DFT results

Within PBE, Si4GeC3 (P3m1) (remark: doubtful: the cell and its end members may not have kept one structure) is found to have an energy of mixing from SiC and SiGe in the P63mc structure of 240.3 meV/atom.